First-principles data

Crystal, Symmetry, System, Functional, Remark, Mean change in bond length on relaxing from the ideal cut [%], Largest distance between nuclei across the wire [Å]
hexagonal TaSi2, "P6_222, hexagonal", "free-standing 0.97 nm diameter [10-10] nanowire, 42 atoms per repeat, as Ta14Si28", r2SCAN, partly reconstructed from the ideal cut, -0.6, 8.5